First-principles data

r²SCAN run on calcium iridium germanide CaIrGe₃ (I4mm), (101) surface, outermost layer Ge, subsurface Ge and Ir finished: E_vac − E_F = 4.59 eV
r²SCAN run on Gd3ScO (Pm-3m), (100) surface, ending in GdSc over Gd2O finished: E_vac − E_F = 3.01 eV
r²SCAN run on VW₂Al intermetallic (Ama2), (111) surface, outermost layer half a layer of Al, subsurface 2 W finished: E_vac − E_F = 4.59 eV
r2SCAN+rVV10 run on Cu5Sn2Te7 (C2), (112) surface, ending in 5 Te over 2 Te finished: E_vac − E_F = 5.50 eV
r²SCAN run on GdGa intermetallic (Cmcm), (001) surface, outermost layer GdGa, subsurface GdGa finished: E_vac − E_F = 3.36 eV
r²SCAN run on Dy3SnC (Pm-3m), (100) surface, ending in Dy2C over DySn finished: E_vac − E_F = 3.36 eV
r²SCAN run on Sc4SiSe3 (I4/mmm), (101) surface, ending in ScSe over ScSe and ScSi finished: E_vac − E_F = 2.93 eV
r²SCAN run on Ti₂TlC MAX phase, (10-11) surface, outermost layer Ti, subsurface C finished: E_vac − E_F = 3.29 eV
r²SCAN run on CeGa6 (P4/nbm), (100) surface, ending in CeGa2 over 2 Ga finished: E_vac − E_F = 3.75 eV
r²SCAN run on SrPdSn3 (I4mm), (001) surface, ending in half a plane of Sr over Pd finished: E_vac − E_F = 2.35 eV
r²SCAN run on Nb₅AlSn₂ intermetallic (I4/mcm), (110) surface, outermost layer 2 Nb, subsurface Sn finished: E_vac − E_F = 3.99 eV
r²SCAN run on cobalt rhodium selenide CoRh₂Se₄ (C2/m), (001) surface, outermost layer Se, subsurface Co finished: E_vac − E_F = 5.50 eV
r²SCAN run on Laves phase U₂Fe₃Ge, (10-11) surface, outermost layer half a layer of U, subsurface UFe finished: E_vac − E_F = 3.37 eV
r²SCAN run on Sc₅IrIn₄ intermetallic (P4/mmm), (100) surface, outermost layer 2 Sc (out of 5 Sc), subsurface 4 In (out of IrIn₄) and 5 Sc finished: E_vac − E_F = 3.46 eV
r²SCAN run on lanthanum aluminum germanide La₂Al₂Ge₃ (C2/m), (010) surface, outermost layer La₂Al₂Ge₃, subsurface La₂Al₂Ge₃ finished: E_vac − E_F = 3.48 eV
r²SCAN run on ScPtIn intermetallic (P-62m), (11-20) surface, outermost layer In, subsurface 2 Sc finished: E_vac − E_F = 3.70 eV
r²SCAN run on niobium manganese germanide NbMnGe (P-62m), (10-10) surface, outermost layer half a layer of Mn, subsurface Ge finished: E_vac − E_F = 4.17 eV
r²SCAN run on NbAs (P-6m2), (0001) surface, ending in half a plane of As over Nb finished: E_vac − E_F = 5.35 eV
r²SCAN run on V2AlC MAX phase (P63/mmc), (0001) surface, ending in V over C finished: E_vac − E_F = 4.81 eV
r²SCAN run on SrAu₂Al₂ intermetallic (P4/nmm), (001) surface, outermost layer Sr, subsurface Au finished: E_vac − E_F = 2.14 eV
r²SCAN run on NbCoRuPt intermetallic (Pmmm), (100) surface, outermost layer CoRu, subsurface NbPt finished: E_vac − E_F = 4.35 eV
r²SCAN run on palladium rhodium telluride Pd₂RhTe₄ (C2/m), (100) surface, outermost layer Pd, subsurface Te finished: E_vac − E_F = 4.90 eV
r²SCAN run on strontium palladium germanide Sr₂Pd₂Ge (Fdd2), (100) surface, outermost layer Ge, subsurface Sr finished: E_vac − E_F = 3.15 eV
r²SCAN run on hafnium aluminum carbide Hf₅Al₂C₃ (R-3m), (10-11) surface, outermost layer Hf, subsurface C, Al, Hf and Hf finished: E_vac − E_F = 3.54 eV
r²SCAN run on Sc₂NiAl₈ intermetallic (P4/mmm), (001) surface, outermost layer ScAl, subsurface 2 Al finished: E_vac − E_F = 3.74 eV
r2SCAN+rVV10 run on scandium bismuth telluride Sc₆Bi₅Te (C2/m), (10-1) surface, outermost layer Sc₆Bi₅Te, subsurface Sc₆Bi₅Te finished: E_vac − E_F = 3.91 eV
r²SCAN run on CrAl2 (Pnma), (001) surface, ending in Cr over Al finished: E_vac − E_F = 4.11 eV
r²SCAN run on strontium manganese ruthenium arsenide SrMnRuAs₂ (I-4m2), (103) surface, outermost layer Mn, subsurface As finished: E_vac − E_F = 3.39 eV
r²SCAN run on Nb₅Ga₃ intermetallic (I4/mcm), (110) surface, outermost layer Nb₂Ga₂, subsurface 2 Nb finished: E_vac − E_F = 4.34 eV
r²SCAN run on HfMn₆Sn₆ intermetallic (P6/mmm), (0001) surface, outermost layer 2 Sn, subsurface Sn finished: E_vac − E_F = 4.51 eV
r2SCAN+rVV10 run on Sb1 Sc2 Te1 (P4/mmm), (110) surface, outermost layer Sb1 Sc2 Te1, subsurface Sb1 Sc2 Te1 finished: E_vac − E_F = 3.59 eV
r²SCAN run on Ga8Ge (Fmmm), (010) surface, ending in 3 Ga over Ga2Ge finished: E_vac − E_F = 4.04 eV